compound & symmetry & case & theory & remark & result & observed \\
\hline
IrCoGe & P4/nmm & - & PBEsol+DMFT & - & max. long-lived d moment (PM state) 0.520 μ_B; maximum short-time (τ = 0) d-shell moment 1.496 μ_B; ratio of the quasiparticle effective mass to the band mass 1.545 & - \\
ordered Ba0.5Sr0.5FeCoP2 & C222 & superlattice with a 1 + 1 repeat & HSE03 & - & V/N 16.7 Å3/atom & - \\
CsKCAs2 & C2/m & 2 + 2 superlattice & r2SCAN+D3(BJ) & doubtful & harmonic average of the effective mass of holes over crystal directions 1.068 m0 & - \\
Zr8NiPtAlGa & P422 & 1 + 1 superlattice & SevenNet-l3i5 (machine-learned potential) & - & heat of formation -0.45 eV/atom & - \\
PdPtV & Pmmm & superlattice with a 1 + 1 repeat & DFT-PBEsol & - & elastic-constant Debye temperature T_D 392.2 K & - \\
NiPtSi & P4/nmm & - & PBEsol+DMFT & - & max. long-lived d moment (PM state) 0.000 μ_B; maximum short-time (τ = 0) d-shell moment 0.949 μ_B; ratio of the quasiparticle effective mass to the band mass 1.084 & - \\
ST12 silicon & - & - & TPSS & - & strong-absorption edge at α = 10 × 10⁴ cm⁻¹ 1.814 eV; reflectance R at λ = 589 nm 60.33 %; refractive index at 589 nm 7.289; extinction coefficient k at 589 nm 2.190; refractive index at 193 nm 0.762; extinction coefficient k at 193 nm 2.795 & Si (diamond, Fd-3m): refractive index = 3.4 (300 K) \\
Ag2Al3CuMo2 & P4mm & - & DFT-HSE06 & doubtful: the average over energy may be far from the value at the Fermi level itself, and can even change the other way & electronic DOS in a window of about ±0.4 eV centered on the Fermi energy 0.378 states/eV per atom & - \\